Computed values

HSE12s run on Mn2AlGe (space group I4mm) (remark: without LO-TO splitting) finished: highest phonon wavenumber at q = 0 (without LO–TO splitting) = 449 cm^-1
DFT (PBEsol) run on ordered Zn0.25Cd0.75CN2 (space group R-3m) finished: mean atomic volume = 12 Å3/atom